Simulation summary

When melt-quenched amorphous Fe-P-Sc-C (18 at.% P, 11 at.% Sc and 6 at.% C, balance Fe) is calculated with r²SCAN (remark: a learned potential made the glass; this method failed its lab check), the κ_lat at T = 300 K is 0.74 W/m·K.
We ran r²SCAN on melt-quenched amorphous Fe-Ta (9 at.% Ta, balance Fe) (remark: a learned potential made the glass; some cells are partly ordered; this method failed its lab check) and found that its κ_lat at T = 300 K is 0.74 W/m·K.
We ran r²SCAN on melt-quenched amorphous Co-B-Fe (16 at.% B and 15 at.% Fe, balance Co) (remark: a learned potential made the glass; this method failed its lab check) and found that its κ_lat at T = 300 K is 0.96 W/m·K.
We ran r²SCAN on amorphous Fe66Co14P10W10 (remark: a learned potential made the glass; some cells are partly ordered; this method failed its lab check) and found that its κ_lat at T = 300 K is 0.76 W/m·K.
We ran r²SCAN on amorphous Co75Zr20P5 (remark: a learned potential made the glass; some cells are partly ordered; this method failed its lab check) and found that its κ_lat at T = 300 K is 0.78 W/m·K.
We ran r²SCAN on melt-quenched amorphous Fe-B-Si (16 at.% B and 10 at.% Si, balance Fe) (remark: a learned potential made the glass; this method failed its lab check) and found that its κ_lat at T = 300 K is 0.94 W/m·K.
When melt-quenched amorphous Fe-B-C (22 at.% B and 7 at.% C, balance Fe) is calculated with r²SCAN (remark: a learned potential made the glass; this method failed its lab check), the κ_lat at T = 300 K is 0.90 W/m·K.
We ran r²SCAN on melt-quenched amorphous Fe-Co-B (36 at.% Co and 21 at.% B, balance Fe) (remark: a learned potential made the glass; this method failed its lab check) and found that its κ_lat at T = 300 K is 0.95 W/m·K.
When amorphous Fe68B27Ga5 is calculated with r²SCAN (remark: a learned potential made the glass; this method failed its lab check), the κ_lat at T = 300 K is 0.82 W/m·K.
When melt-quenched amorphous Fe-B-W (22 at.% B and 5 at.% W, balance Fe) is calculated with r²SCAN (remark: a learned potential made the glass; this method failed its lab check), the κ_lat at T = 300 K is 0.81 W/m·K.
When melt-quenched amorphous Fe-B-Co (10 at.% B and 9 at.% Co, balance Fe) is calculated with r²SCAN (remark: a learned potential made the glass; this method failed its lab check), the κ_lat at T = 300 K is 0.94 W/m·K.
When melt-quenched amorphous Fe-Co-B-Zr (35 at.% Co, 15 at.% B and 5 at.% Zr, balance Fe) is calculated with r²SCAN (remark: a learned potential made the glass; this method failed its lab check), the κ_lat at T = 300 K is 0.85 W/m·K.
When amorphous Fe70Hf20W10 is calculated with r²SCAN (remark: a learned potential made the glass; some cells are partly ordered; this method failed its lab check), the κ_lat at T = 300 K is 0.51 W/m·K.
We ran r²SCAN on melt-quenched amorphous Fe-B-Hf-Zr (20 at.% B, 13 at.% Hf and 10 at.% Zr, balance Fe) (remark: a learned potential made the glass; this method failed its lab check) and found that its κ_lat at T = 300 K is 0.58 W/m·K.
When amorphous Mn75B25 is calculated with r²SCAN (remark: a learned potential made the glass; this method failed its lab check), the κ_lat at T = 300 K is 0.80 W/m·K.
When amorphous Co62B17Fe14Ni7 is calculated with r²SCAN (remark: a learned potential made the glass; this method failed its lab check), the κ_lat at T = 300 K is 1 W/m·K.
When melt-quenched amorphous Fe-B-Zr (15 at.% B and 7 at.% Zr, balance Fe) is calculated with r²SCAN (remark: a learned potential made the glass; this method failed its lab check), the κ_lat at T = 300 K is 0.85 W/m·K.
We ran r²SCAN on melt-quenched amorphous Ti-Cu-Ir-Co (30 at.% Cu, 13 at.% Ir and 5 at.% Co, balance Ti) (remark: a learned potential made the glass; some cells are partly ordered; this method failed its lab check) and found that its κ_lat at T = 300 K is 0.66 W/m·K.
When amorphous Co85B15 is calculated with r²SCAN (remark: a learned potential made the glass; this method failed its lab check), the κ_lat at T = 300 K is 0.98 W/m·K.
When melt-quenched amorphous Fe-B-Si (16 at.% B and 16 at.% Si, balance Fe) is calculated with r²SCAN (remark: a learned potential made the glass; this method failed its lab check), the κ_lat at T = 300 K is 0.90 W/m·K.
We ran r²SCAN on amorphous Fe79B14Si7 (remark: a learned potential made the glass; this method failed its lab check) and found that its κ_lat at T = 300 K is 0.97 W/m·K.
When amorphous Co67B24Si9 is calculated with r²SCAN (remark: a learned potential made the glass; this method failed its lab check), the κ_lat at T = 300 K is 0.89 W/m·K.
We ran r²SCAN on melt-quenched amorphous Fe-B-C (16 at.% B and 5 at.% C, balance Fe) (remark: a learned potential made the glass; this method failed its lab check) and found that its κ_lat at T = 300 K is 0.92 W/m·K.
We ran r²SCAN on melt-quenched amorphous Fe-B-Hf (12 at.% B and 12 at.% Hf, balance Fe) (remark: a learned potential made the glass; this method failed its lab check) and found that its κ_lat at T = 300 K is 0.69 W/m·K.
When amorphous Ni46Fe38B16 is calculated with r²SCAN (remark: a learned potential made the glass; some cells are partly ordered; this method failed its lab check), the κ_lat at T = 300 K is 0.96 W/m·K.
When melt-quenched amorphous Fe-B-Zr (35 at.% B and 8 at.% Zr, balance Fe) is calculated with r²SCAN (remark: a learned potential made the glass; this method failed its lab check), the κ_lat at T = 300 K is 0.75 W/m·K.
When melt-quenched amorphous Fe-B-Ta (19 at.% B and 9 at.% Ta, balance Fe) is calculated with r²SCAN (remark: a learned potential made the glass; this method failed its lab check), the κ_lat at T = 300 K is 0.74 W/m·K.
When melt-quenched amorphous Fe-B-Co (26 at.% B and 24 at.% Co, balance Fe) is calculated with r²SCAN (remark: a learned potential made the glass; this method failed its lab check), the κ_lat at T = 300 K is 0.87 W/m·K.
When melt-quenched amorphous Fe-B-Ti (15 at.% B and 12 at.% Ti, balance Fe) is calculated with r²SCAN (remark: a learned potential made the glass; this method failed its lab check), the κ_lat at T = 300 K is 0.94 W/m·K.
We ran r²SCAN on amorphous Fe68Zr20P12 (remark: a learned potential made the glass; this method failed its lab check) and found that its κ_lat at T = 300 K is 0.70 W/m·K.
When melt-quenched amorphous Fe-B-Ta (23 at.% B and 20 at.% Ta, balance Fe) is calculated with r²SCAN (remark: a learned potential made the glass; this method failed its lab check), the κ_lat at T = 300 K is 0.53 W/m·K.
When melt-quenched amorphous Fe-B-Ga (35 at.% B and 9 at.% Ga, balance Fe) is calculated with r²SCAN (remark: a learned potential made the glass; this method failed its lab check), the κ_lat at T = 300 K is 0.72 W/m·K.